{"formula": "monoclinic ZnPuF6·3H2O", "sg": "C2/c", "xc": "hybrid DFT (HSE06)", "computed smallest direct gap [eV]": 3.97}
{"formula": "Mg2AgGe2", "sg": "P4/mbm", "xc": "DFT (r2SCAN)", "compression modulus [GPa]": 67}